an isolated pair of neutral Cs and Pb atoms (lowest electronic state found, classical scattering by the repulsive part of the potential, by centre-of-mass energy) was studied in scalar-relativistic CCSD(T) (remark: not checked against measurements), where its momentum-transfer cross section (at 100 eV) equals 6.58 Å², its momentum-transfer cross section (at 300 eV) equals 4.17 Å², its momentum-transfer cross section (at 1000 eV) equals 2.40 Å² and its momentum-transfer cross section (at 3000 eV) equals 1.33 Å².
Within scalar-relativistic PBE0, a single gas-phase pair of neutral Na and Br atoms (lowest-energy state found, classical scattering from the repulsive branch, as a function of c.m. collision energy) (remark: not checked against measurements) is found to have a momentum-transfer cross section (at 100 eV) of 3.09 Å², a momentum-transfer cross section (at 300 eV) of 1.78 Å², a momentum-transfer cross section (at 1000 eV) of 0.880 Å² and a momentum-transfer cross section (at 3000 eV) of 0.398 Å².
a single gas-phase pair of neutral Si and Sc atoms (lowest-energy state found, classical scattering from the repulsive branch, as a function of c.m. collision energy) was studied in scalar-relativistic Hartree-Fock (remark: not checked against measurements), where its momentum-transfer cross section (at 100 eV) equals 3.33 Å², its momentum-transfer cross section (at 300 eV) equals 1.86 Å², its momentum-transfer cross section (at 1000 eV) equals 0.803 Å² and its momentum-transfer cross section (at 3000 eV) equals 0.352 Å².
a single gas-phase pair of neutral V and Zn atoms (lowest-energy state found, classical scattering from the repulsive branch, as a function of c.m. collision energy) was studied in scalar-relativistic MP2 (remark: not checked against measurements; less sure, as one determinant describes the pair poorly), where its momentum-transfer cross section (at 100 eV) equals 3.44 Å², its momentum-transfer cross section (at 300 eV) equals 2.05 Å², its momentum-transfer cross section (at 1000 eV) equals 1.06 Å² and its momentum-transfer cross section (at 3000 eV) equals 0.554 Å².
a single gas-phase pair of neutral Fe and W atoms (lowest-energy state found, classical scattering from the repulsive branch, as a function of c.m. collision energy) was studied in scalar-relativistic CCSD(T) (remark: not checked against measurements; a point of its curve is missing; less sure, as one determinant describes the pair poorly), where its momentum-transfer cross section (at 100 eV) equals 3.83 Å², its momentum-transfer cross section (at 300 eV) equals 2.57 Å², its momentum-transfer cross section (at 1000 eV) equals 1.53 Å² and its momentum-transfer cross section (at 3000 eV) equals 0.853 Å².
a single gas-phase pair of neutral Co and Cu atoms (lowest-energy state found, classical scattering from the repulsive branch, as a function of c.m. collision energy) was studied in scalar-relativistic PBE0 (remark: not checked against measurements), where its momentum-transfer cross section (at 100 eV) equals 3.31 Å², its momentum-transfer cross section (at 300 eV) equals 2.06 Å², its momentum-transfer cross section (at 1000 eV) equals 1.08 Å² and its momentum-transfer cross section (at 3000 eV) equals 0.572 Å².
Within scalar-relativistic PBE0, an isolated pair of neutral Cu and Rb atoms (lowest electronic state found, classical scattering by the repulsive part of the potential, by centre-of-mass energy) (remark: not checked against measurements) is found to have a momentum-transfer cross section (at 100 eV) of 3.82 Å², a momentum-transfer cross section (at 300 eV) of 2.39 Å², a momentum-transfer cross section (at 1000 eV) of 1.36 Å² and a momentum-transfer cross section (at 3000 eV) of 0.705 Å².
a single gas-phase pair of neutral Se and Ag atoms (lowest-energy state found, classical scattering from the repulsive branch, as a function of c.m. collision energy) was studied in scalar-relativistic CCSD(T) (remark: not checked against measurements), where its momentum-transfer cross section (at 100 eV) equals 4.50 Å², its momentum-transfer cross section (at 300 eV) equals 2.94 Å², its momentum-transfer cross section (at 1000 eV) equals 1.64 Å² and its momentum-transfer cross section (at 3000 eV) equals 0.857 Å².
Within scalar-relativistic Hartree-Fock, a single gas-phase pair of neutral B and Zn atoms (lowest-energy state found, classical scattering from the repulsive branch, as a function of c.m. collision energy) (remark: not checked against measurements) is found to have a momentum-transfer cross section (at 100 eV) of 1.92 Å², a momentum-transfer cross section (at 300 eV) of 1.05 Å², a momentum-transfer cross section (at 1000 eV) of 0.472 Å² and a momentum-transfer cross section (at 3000 eV) of 0.188 Å².
an isolated pair of neutral S and Mo atoms (lowest electronic state found, classical scattering by the repulsive part of the potential, by centre-of-mass energy) was studied in scalar-relativistic MP2 (remark: not checked against measurements; less sure, as one determinant describes the pair poorly), where its momentum-transfer cross section (at 100 eV) equals 3.81 Å², its momentum-transfer cross section (at 300 eV) equals 2.36 Å², its momentum-transfer cross section (at 1000 eV) equals 1.18 Å² and its momentum-transfer cross section (at 3000 eV) equals 0.569 Å².
Within scalar-relativistic LDA, a single gas-phase pair of neutral V and Br atoms (lowest-energy state found, classical scattering from the repulsive branch, as a function of c.m. collision energy) (remark: not checked against measurements) is found to have a momentum-transfer cross section (at 100 eV) of 3.89 Å², a momentum-transfer cross section (at 300 eV) of 2.39 Å², a momentum-transfer cross section (at 1000 eV) of 1.22 Å² and a momentum-transfer cross section (at 3000 eV) of 0.601 Å².
Within scalar-relativistic ωB97M-V, a single gas-phase pair of neutral Al and Zr atoms (lowest-energy state found, classical scattering from the repulsive branch, as a function of c.m. collision energy) (remark: not checked against measurements) is found to have a momentum-transfer cross section (at 100 eV) of 3.84 Å², a momentum-transfer cross section (at 300 eV) of 2.18 Å², a momentum-transfer cross section (at 1000 eV) of 1.04 Å² and a momentum-transfer cross section (at 3000 eV) of 0.488 Å².
a single gas-phase pair of neutral Mo and Re atoms (lowest-energy state found, classical scattering from the repulsive branch, as a function of c.m. collision energy) was studied in scalar-relativistic ωB97M-V (remark: not checked against measurements), where its momentum-transfer cross section (at 100 eV) equals 4.67 Å², its momentum-transfer cross section (at 300 eV) equals 3.21 Å², its momentum-transfer cross section (at 1000 eV) equals 1.93 Å² and its momentum-transfer cross section (at 3000 eV) equals 1.08 Å².
Within scalar-relativistic r²SCAN, an isolated pair of neutral C and Pd atoms (lowest electronic state found, classical scattering by the repulsive part of the potential, by centre-of-mass energy) (remark: not checked against measurements) is found to have a momentum-transfer cross section (at 100 eV) of 2.33 Å², a momentum-transfer cross section (at 300 eV) of 1.44 Å², a momentum-transfer cross section (at 1000 eV) of 0.707 Å² and a momentum-transfer cross section (at 3000 eV) of 0.310 Å².
an isolated pair of neutral F and Rb atoms (lowest electronic state found, classical scattering by the repulsive part of the potential, by centre-of-mass energy) was studied in scalar-relativistic CCSD(T) (remark: not checked against measurements), where its momentum-transfer cross section (at 100 eV) equals 2.76 Å², its momentum-transfer cross section (at 300 eV) equals 1.66 Å², its momentum-transfer cross section (at 1000 eV) equals 0.811 Å² and its momentum-transfer cross section (at 3000 eV) equals 0.363 Å².
an isolated pair of neutral S and Zr atoms (lowest electronic state found, classical scattering by the repulsive part of the potential, by centre-of-mass energy) was studied in scalar-relativistic CCSD(T) (remark: not checked against measurements; less sure, as one determinant describes the pair poorly), where its momentum-transfer cross section (at 100 eV) equals 3.98 Å², its momentum-transfer cross section (at 300 eV) equals 2.40 Å², its momentum-transfer cross section (at 1000 eV) equals 1.16 Å² and its momentum-transfer cross section (at 3000 eV) equals 0.556 Å².